Computed values

* an extra F atom in amorphous Ta50N32O18, in one cell, at the highest saddle of the easiest endless path, with nearby atoms O 2.14, Ta 2.20, O 2.33, O 2.34, Ta 2.35, Ta 2.41 Å away: r²SCAN (remark: a learned potential made the glass; no mode is imaginary here, as the unstable one also moves the host) F vib. freq. (lowest of 3, fixed host) 80 cm-1, vibrational wavenumber of F in the frozen host (intermediate of three modes) 242 cm-1, ω_max of the three F vibrational modes in the frozen-host approximation 524 cm-1
* monoclinic Ga₂O₃, Li–vacancy defect pair (LiGa–VO), charge +1, spin 1/2, on the Ga site with 4 O at a mean 1.84 Å and the O site with 3 Ga at a mean 1.91 Å, about C1 symmetry, nucleus: Ga with 4 O at 1.83 to 1.89 Å, 1.89 Å from the atom with the most spin: DD-PBE0 on HSE06 geometries N↑ − N↓ in the atom's Voronoi cell -0.006 electrons
* Ir(111) slab with a p(2×2) array of O adatoms in threefold fcc positions (¼ monolayer), C atom (bonded to 3 H and C; C-C 1.53 Å) of intact adsorbed tBuNH2, areal coverage of 0.98 per square nanometer: PBEsol ΔSCF on r2SCAN+rVV10 geometries (remark: not checked against measurements; the hole is probably overscreened in this small cell) core-level C 1s binding-energy shift (relative to C bonded to 3 H and C in gaseous tBuNH2, 1.53 Å from its heavy neighbour, after adding the adsorbate-free surface's work function) 0.32 eV
* S on one Ti site 2.2 Å below the TiN(100) surface, sulfur relaxes away from the ideal site: RPBE on rescaled rev-vdW-DF2 geometries (remark: the same calculation in rev-vdW-DF2 missed its lab check on pure metals; run without spin, though it may be magnetic; metastable, as the impurity lies over 1 eV lower away from the site) substitutional formation energy E_f (μ_S from gaseous H₂S minus H₂, μ_Ti from bulk solid Ti) 7.77 eV, energy of segregation from the corresponding site 4.2 Å deep to this site (negative if favorable) 0.08 eV
* the reaction H2* → 2 H* on Si-terminated tetragonal WSi2(112) precovered with 12.1 O per nm², 1.24 nm² cell: rev-vdW-DF2 (remark: this method missed its lab check on clean surfaces' barriers; the surface itself rearranges; the barrier may be too high, as the path starts above the reactants' lowest state; the layer rearranges into a higher form than its reference, and a lower one may exist; may include a further rebuilding of the surface) intrinsic activation energy of the surface step, from the adsorbed reactant 0.92 eV
* the gas-phase protolysis SiH(CH3)2(N(CH3)2) + H2 → SiH2(CH3)(N(CH3)2) + CH4: PBE0-D3(BJ)//ωB97X-D3(BJ) ΔH of reaction at 298 K -10.9 kJ mol⁻¹
* Si0.5Ge0.5(100)-(2×1), with one H on each dimer atom, Al atom (in C2H6Al; bonded to 2 C, and to Si of the surface) of the adsorbed product of the step Si-H* + AlMe3 → Si-AlMe2* + CH4, coverage 0.82 per nm²: PBEsol ΔSCF on r2SCAN+rVV10 geometries (remark: not checked against measurements; one random arrangement of the alloy; the product may have lower forms) Al 2p3/2 BE shift from Al bound to 3 C in gas-phase TMA -1.39 eV
* H loss from adsorbed Si₂H₆ to give SiH₃SiH₂* and H* on the Co/Si termination of CoSi(100) after preadsorption of 3.4 CO/nm², surface cell area 1.17 nm²: RPBE//rev-vdW-DF2 (remark: not checked against measurements; it may split as it lands) ΔrE for separately adsorbed species -0.44 eV
* bare Ru(0001), band of the C-O stretch of CO bonded to W (the lower in wavenumber of 2 such; 2 modes per cell) at the reacting site before the step W(CO)5* → W(CO)4* + CO* (earlier: W(CO)6 dissociates at its bond to CO), 1.0 nm² cell: r2SCAN+rVV10 (remark: such values missed their lab check in r2SCAN+rVV10) harmonic wave number of the lowest-energy mode in the band 2040 cm-1, highest harmonic frequency in the band 2057 cm-1
* otherwise pristine mixed-dimer GaP(001)(2×4), reaction PH3(g) + Cl* → PH2* + HCl(g) (exchange with a surface group; the molecule's H atom bonds to the surface group's Cl atom, and the rest of the molecule stays on the surface) at a surface Ga atom, H* on a neighboring P, 2.36 nm² periodic cell: r2SCAN+rVV10 (remark: so low a frequency is only rough) lower bound for the imaginary frequency ν‡ at the saddle point 50 cm-1
* O vacancy near the a-Al₂O₃/ZnO(112̄0) interface, 2.3 Å into the ZnO from interface 1, at a site bonded to 4 Zn, Fermi level at the VBM of ZnO, against O2 molecules: HSE06 (remark: one site in one model; not checked against measurements) E_f (q = +2) -0.45 eV, E_f (q = +1) 2.05 eV, E_f (q = 0) 4.01 eV
* non-crystalline SiO₂ carrying 4.1 OH per nm² of surface, Si atom (in CH4Si; bonded to H and C, and to 2 O of the surface) of the adsorbed product of the step O-H* + O-SiH2Me* → (O)2SiHMe* + H2 (earlier: SiH3Me binds at O-H and loses H as H2), areal coverage of 0.69 per square nanometer: r2SCAN+rVV10 (remark: one small patch, and a learned potential made the glass; the surface is metastable, as it has a lower form; the product may have lower forms) bond length d(Si-H) 1.48 Å, bond length d(Si-C) 1.84 Å, closest Si–O contact distance to the surface 1.64 Å, d_max(Si–O_surf) 1.66 Å, z − z(top heavy atom of the adsorbate-free surface) 0.2 Å